When an O atom (bonded to 1 In, 1 Ga and 1 Zn; to 2 In, 1 Ga and 1 Zn without the defect; 3.06 Å from the defect) at an O vacancy holding two H (charge 0; as two H on metals; the missing O was bonded to 2 In and 1 Ga; nearest metals Ga at 1.8 Å, In at 2.3 Å, Zn at 2.8 Å, In at 2.9 Å and Zn at 3.5 Å) in amorphous phase of InGaZnO4 (270 K/ps quench) is calculated with HSE06 on r2SCAN geometries (remark: such values missed their lab check; a learned potential made the glass; includes a lasting rearrangement of the glass), the ¹⁷O quadrupole coupling constant (C_Q) is 3.32 MHz.